* Zr6C3N2 (space group C2/m, monoclinic): r2SCAN+SOC DOS near EF (about ±0.4 eV) 0.293 states/eV per atom
* CaV2O6 (space group C2/m): DFT-r2SCAN calculated largest energy gap near the Fermi level 3.204 eV, calculated E_gap (HOMO-LUMO) 3.204 eV
* antiperovskite Sr3SnO (space group Pm-3m), S substituting for Sn, 1 in 8: DFT-HSE06 total spin moment ms of the cell 1.999 μ_B, largest local magnetic moment (spin contribution) 0.025 μ_B
* NbNi2 (space group P6_3/mmc, hexagonal), neutral vacancy on the Ni sublattice (V_{Ni}) (site 1 of 2), 36-atom supercell: DFT-HSE06 DOS near EF (about ±0.4 eV) 0.944 states/eV per atom
* TiAg4(100) surface (space group I4/m, tetragonal), 9.6 Å slab: DFT-r2SCAN DOS near EF (about ±0.2 eV) 0.705 states/eV per atom
* Pt3Ag5 (space group P4/mmm): BLYP DOS near EF (about ±0.2 eV) 0.742 states/eV per atom
* L12 TaCo3, Sb at the Ta position (Sb_{Ta}), 1/8 substitution: PET-OMAD-S (machine-learned potential) substitution energy 1.43 eV
* SrSi2-type barium disilicide, Na at the Si position (Na_{Si}), 1/16 substitution: vdW-DF2 (remark: doubtful: it includes the strain energy of another functional's geometry) substitution energy 0.42 eV
* Cu5NiSb2 (space group I4/mmm, tetragonal): MACE-MPA-0 (machine-learned potential) incompressibility 110 GPa
* Pb2CdSeTe2(11-20) surface (space group P3m1, trigonal), 6.6 Å slab: WC conduction band minimum below the vacuum level 4.18 eV
* WMo2O8, neutral W on the Mo site (W_{Mo}) in a sheet, 33-atom supercell: optPBE-vdW DOS near EF (about ±0.4 eV) 0.281 states/eV per atom
* NbOBr2, sheet: r2SCAN+SOC conduction band minimum below the vacuum level 4.69 eV
* ordered Cs0.25Rb0.75MgP (space group I4mm, tetragonal): HSE12 (remark: doubtful: it includes the strain energy of another functional's geometry) excess enthalpy over a mechanical mixture of P4/nmm CsMgP and P4/nmm RbMgP 3.282 meV per atom
* Ba4Cu2Au (space group C2/m, monoclinic): DFT-r2SCAN (remark: doubtful: the cell and its end members may not have kept one structure) excess enthalpy over a mechanical mixture of C2/m Ba4Au3 and C2/m Ba4Cu3 15.22 meV per atom
* ordered InTe0.5S2.5 (space group P1, triclinic): DFT-PBEsol static k value 16.1
* GeSeS (space group Pc): B3PW91 calculated electronic band gap 2.88 eV